Simulation summary

Within rVV10, 1T-HfS$_{2}$ (+4.5% shear strain between [1-100] and [11-20]) is found to have a lowest zone-center optical phonon frequency (negative if imaginary) of 127.6 cm⁻¹, an orientation-averaged phonon thermal conductivity at 300 K of 10.02 W m⁻¹ K⁻¹, a phonon thermal conductivity perpendicular to the c-axis at 300 K of 13.52 W m⁻¹ K⁻¹ and an isotropic average of the lattice thermal conductivity tensor at 300 K in the absence of isotopic disorder of 10.07 W m⁻¹ K⁻¹.
Within r²SCAN, Na2AgSn (F-43m) is found to have an average volume per atom of 22.1 A^3/atom.
Within LDA, ordered In$_{0.6}$Al$_{0.4}$P$_{0.4}$Sb$_{0.6}$ (R3m, #160) is found to have a formation energy of -0.18 eV per atom.
Within HSE06, Y$_{2}$CN$_{2}$O$_{2}$ (P6$_{3}$/mmc, #194) is found to have a computed E$_{g}$ (direct) of 5.195 eV.
Within PBEsol, TaHfN$_{2}$ (P$\bar{3}$m1, #164) is found to have a θ$_{D}$ from elastic constants of 560.8 K.
Ta3Te2 (I4/mmm) was studied in LDA (VWN), where its near-Fermi-level density of states (DOS, window half-width ≈ 0.4 eV) equals 0.559 states/eV per atom.
Within r²SCAN, RuCoPbO6 (P312) (at 8 GPa) is found to have a total magnetic moment per atom of 0.33 μB/atom.
AgTi (Pmma, #51) (+2.4% biaxial strain in the (010) plane) was studied in HSE06, where its lowest zone-center optical phonon frequency (negative if imaginary) equals 72.52 cm⁻¹.
Ga$_{7}$P$_{2}$As$_{3}$Sb$_{2}$ (R3m, #160) was studied in PET-OMAD-S+D3(BJ) (machine-learned potential), where its lowest zone-center optical phonon frequency (negative if imaginary) equals 30.20 cm⁻¹, its orientation-averaged phonon thermal conductivity at 300 K equals 13.27 W m⁻¹ K⁻¹, its phonon thermal conductivity perpendicular to the c-axis at 300 K equals 15.25 W m⁻¹ K⁻¹, its c-axis lattice thermal conductivity at 300 K equals 9.320 W m⁻¹ K⁻¹ and its isotropic average of the lattice thermal conductivity tensor at 300 K in the absence of isotopic disorder equals 13.49 W m⁻¹ K⁻¹.
Within PBEsol, ordered Ta$_{2}$Ge$_{0.5}$Si$_{0.5}$ (I422, #97) (on the lattice of Hf4GeSi) is found to have a (ρλ)_c of 13.92 10⁻¹⁶ Ω m².
Within HSE06, ordered Ba$_{0.5}$Ca$_{0.5}$Au$_{2}$Si$_{2}$ (Cmmm, #65) is found to have an average volume per atom of 20.1 A^3/atom.
Within HSE06, LaAuGa6 (P4/mmm) (at 5 GPa) is found to have a computed band gap E$_{g}$ of 0.00 eV.